DFT results

When MgAgInAl (Cm) (on the lattice of MgAgInGa) is calculated with PBEsol, the electron-phonon coupling constant λ is 0.306 and the electrons' mean free path at 300 K is 17.12 nm.

We ran r2SCAN on VW2C2N (Amm2, #38) (using the NbW2C2N cell parameters) (remark: doubtful) and found that its electron-phonon coupling constant λ is 0.089 and its electrons' mean free path at 300 K is 24.91 nm.

We ran r2SCAN on Co4HfNbSi4 (Cmmm, #65) and found that its electron-phonon coupling constant λ is 0.225 and its electrons' mean free path at 300 K is 9.342 nm.

When MgLuScIn (F-43m, #216) is calculated with r2SCAN, the electron-phonon coupling constant λ is 0.191 and the electrons' mean free path at 300 K is 8.265 nm.

Measurements on unstrained In (fct, I4/mmm) find an electron–phonon coupling constant of 0.834 (tunnelling spectroscopy). When In (I4/mmm) (+3% biaxial strain in the (100) plane, other dimensions held) is calculated with PBEsol, the electron-phonon coupling constant λ is 1.185 and the electrons' mean free path at 300 K is 7.079 nm.

We ran PBEsol on HfPt3 (Pm-3m) (on the lattice of TiPt3) and found that its electron-phonon coupling constant λ is 0.025 and its electrons' mean free path at 300 K is 157.2 nm.

When ordered Hf0.5Ti0.5Si (Amm2, #38) is calculated with PBEsol, the electron-phonon coupling constant λ is 0.148 and the electrons' mean free path at 300 K is 17.47 nm.

When Ti2InB2 (Cmmm, #65) is calculated with r2SCAN, the electron-phonon coupling constant λ is 0.319 and the electrons' mean free path at 300 K is 8.022 nm.

When Ca2PdCuAl4 (Amm2, #38) is calculated with r2SCAN, the electron-phonon coupling constant λ is 0.330 and the electrons' mean free path at 300 K is 10.28 nm.

When La3AlO (Pm-3m) (+1.12% shear strain between [110] and [001]) is calculated with PBEsol, the electron-phonon coupling constant λ is 0.304 and the electrons' mean free path at 300 K is 8.306 nm.

We ran r2SCAN on Sr2AgMg (Amm2, #38) and found that its electron-phonon coupling constant λ is 0.268 and its electrons' mean free path at 300 K is 9.650 nm.

We ran PBEsol on Hf2RuRh (Fm-3m, #225) and found that its electron-phonon coupling constant λ is 0.538 and its electrons' mean free path at 300 K is 5.093 nm.

We ran r2SCAN on V6RhPd (Pm-3, #200) and found that its electron-phonon coupling constant λ is 0.749 and its electrons' mean free path at 300 K is 2.078 nm.

We ran r2SCAN on MgScAuCu (F-43m, #216) and found that its electron-phonon coupling constant λ is 0.424 and its electrons' mean free path at 300 K is 6.743 nm.

We ran r2SCAN on TiWB (Cmcm, #63) and found that its electron-phonon coupling constant λ is 0.287 and its electrons' mean free path at 300 K is 9.787 nm.

When Ta2W2CN3 (Pmm2, #25) is calculated with r2SCAN, the electron-phonon coupling constant λ is 0.698 and the electrons' mean free path at 300 K is 5.360 nm.